{"compound": "Hf2VZn", "space_group": "P4/mmm", "system": "(110) surface, 6.9 Å film", "method": "PBEsol", "remark": "doubtful", "electronic density of states near the Fermi level (within about 0.2 eV) [states/eV per atom]": 1.214, "DOS spin polarization near EF [%]": -0.10, "largest atomic spin magnetic moment [μB]": 1.417}
{"compound": "TiRh5", "space_group": "Cmmm", "method": "PBEsol", "volume [Å^3/atom]": 13.7}
{"compound": "Mg5ZnS5Se", "space_group": "R3", "method": "r2SCAN", "formation energy per atom [eV per atom]": -1.50}
{"compound": "YFe3Ni2", "space_group": "P6/mmm", "system": "neutral Y_Fe center, 36-atom cell, from the pure elements", "method": "SevenNet-0 (machine-learned potential)", "ΔEf [eV]": 1.11}
{"compound": "NbMo2", "space_group": "I4/mmm", "method": "PET-OMat-S (machine-learned potential)", "formation energy per atom [eV per atom]": -0.09}
{"compound": "Lu4NiGa12", "space_group": "Im-3m", "system": "Hf_Lu center, 1 in 8", "method": "r2SCAN", "electronic density of states near the Fermi level (within about 0.4 eV) [states/eV per atom]": 0.262}
{"compound": "Ca2Zn3Al", "space_group": "P63/mmc", "system": "Au_Zn center, 1 in 18", "method": "r2SCAN-L", "electronic density of states near the Fermi level (within about 0.4 eV) [states/eV per atom]": 0.397}
{"compound": "Mg2HgZn2Se5", "space_group": "R3m", "method": "r2SCAN", "hole effective mass mh* harmonically averaged over directions [m_e]": 0.351}
{"compound": "SrIr2P2", "space_group": "P32", "system": "Ni_Ir center (site 2 of 2), 1 in 18", "method": "HSE06", "substitutional energy [eV]": 1.07}
{"compound": "RuAsSe", "space_group": "P21/c", "system": "Cl substituting for Se, 1 in 12", "method": "r2SCAN", "a-axis length [Å]": 6.121, "b-axis lattice constant [Å]": 6.080, "c-axis length [Å]": 6.172, "doped-site bond distance d_avg, averaged over the 4 nearest neighbours [Å]": 2.538, "volumetric strain based on volume per atom [%]": 0.284}
{"compound": "Be2SnSiP4", "space_group": "I-4", "method": "PBEsol", "CBM effective mass [m_e]": 0.32}
{"compound": "Cd1 Hg1 Te4 Zn2", "space_group": "R3m", "system": "B replacing Zn (site 2 of 2), 1 of 8 replaced", "method": "LDA", "remark": "doubtful: it includes the strain energy of another functional's geometry", "substitutional energy [eV]": 3.48}
{"compound": "LiCrGe2O6", "space_group": "C2/c", "system": "(010) surface, 8.5 Å film", "method": "HSE12", "total magnetic moment per atom [μ_B/atom]": 0.30}
{"compound": "CuAgSiSSe2", "space_group": "P21", "method": "PET-OMAD-S (machine-learned potential)", "transverse wave speed cT in a polycrystalline solid [km/s]": 1.935, "elastic Debye temperature θD [K]": 236.2}
{"compound": "Eu5Pd2(001) surface", "space_group": "C2/c", "system": "11.4 Å film", "method": "PBEsol", "electronic density of states near the Fermi level (within about 0.2 eV) [states/eV per atom]": 1.992, "DOS spin polarization near EF [%]": 71.31, "largest atomic spin magnetic moment [μB]": 6.940}
{"compound": "Ge7Si", "space_group": "P1", "method": "PBE0", "calculated largest Eg near the Fermi energy [eV]": 1.593, "calculated HOMO-LUMO energy gap ΔEHL [eV]": 1.593}
{"compound": "fluorite-type PtSn2", "system": "vanadium substituting for Sn, 1 in 16", "method": "PBEsol", "remark": "doubtful", "substitutional energy [eV]": 0.87}
{"compound": "pentatantalum trisilicide (Ta5Si3)", "space_group": "Fmmm", "system": "Sn_Si center (site 1 of 3), 1 in 12", "method": "r2SCAN", "a-axis length [Å]": 9.289, "b-axis lattice constant [Å]": 9.298, "c-axis length [Å]": 11.89, "doped-site bond distance d_avg, averaged over the 10 nearest neighbours [Å]": 2.857, "volumetric strain based on volume per atom [%]": 1.661}
{"compound": "HfBi2Sb", "space_group": "Cmc21", "method": "PET-OMat-S (machine-learned potential)", "volume [Å^3/atom]": 27.2}
{"compound": "AuAg3In", "space_group": "R3m", "system": "Mg_In center, 1 in 7", "method": "r2SCAN+rVV10", "remark": "doubtful", "substitutional energy [eV]": -0.65}
{"compound": "palladium trifluoride (PdF3)", "space_group": "P321", "system": "(10-10) face, 6.3 Å film", "method": "r2SCAN+SOC", "calculated band-gap energy [eV]": 0.20}
{"compound": "BaCoGa6", "space_group": "P4/mmm", "method": "r2SCAN", "formation energy per atom [eV per atom]": -0.31}
{"compound": "Ca2BiF(001) surface", "space_group": "P21/c", "system": "10.3 Å film", "method": "vdW-DF3-opt1", "remark": "doubtful: it includes the strain energy of another functional's geometry", "surface energy γ [J/m2]": 0.43}
{"compound": "Ti4Cu2AlPt3", "space_group": "Amm2", "method": "PET-OMat-S (machine-learned potential)", "shear modulus (VRH average) [GPa]": 56.23, "VRH Young's modulus [GPa]": 150.6, "largest normal-mode wavenumber at the simulation cell's Brillouin-zone center [1/cm]": 290.3, "alloy formation enthalpy from the I4mm parent compounds Ti2CuAl2 and Ti2CuPt2 [meV atom⁻¹]": -55.25, "ν (Hill average)": 0.339, "speed of sound (longitudinal, polycrystalline) [km/s]": 4.723}